First-principles data

K2AgAsBr6 (R-3)
functional: r²SCAN+rVV10
field gradient Vzz (As): -0.22 ×10²¹ V/m²
field gradient's asymmetry (As): 0.00
quadrupole coupling size (As): 1.65 MHz
highest NQR line (As): 0.825 MHz
field gradient Vzz (Br): 34.3 ×10²¹ V/m²
field gradient's asymmetry (Br): 0.03

triclinic NaErP2S6 (#2)
functional: r2SCAN
elastic constant (C24): -5.2 GPa
elastic constant (C25): 1.2 GPa
elastic constant (C26): -2.9 GPa
elastic constant (C34): -9.4 GPa
elastic constant (C35): 1.2 GPa
elastic constant (C36): 2.4 GPa

monoclinic RaCr(AsO4)2 (#12)
functional: r²SCAN+U
largest spin moment within a sphere: 1.73 μB

La4SnAsSe2 (P2/m)
functional: r²SCAN+rVV10
resistivity times mean free path along worst axis: 31.6 ×10⁻¹⁶ Ω m²